{"formula": "CsCl-type HfRu", "xc": "r2SCAN+rVV10", "bulk modulus [GPa]": 214}
{"formula": "kagome Fe3Sn2", "sg": "R-3m", "case": "vacancy: Fe", "xc": "r2SCAN, with the LDA for the positron", "positron lifetime in the perfect crystal [ps]": 170}